We ran HSE06 on the Be–B complex (Be(Ga)–B(Ga)) in wurtzite GaN in #186 (charge 0, spin 1/2, about Cs symmetry, nucleus: Ga with 4 N at 1.95 Å, 4.5 Å from the atom with the most spin, mean of 2 alike) (remark: the isotropic part lacks core polarization) and found that its ⁶⁹Ga isotropic hyperfine coupling is -4.66 MHz and its anisotropic part (A∥ − a_iso)/2 of the ⁶⁹Ga hyperfine interaction is 0.45 MHz.